According to rVV10, a sheet of Ge2SbS3 (P21/m) (2 layers) has a cleavage energy of 0.46 J/m2.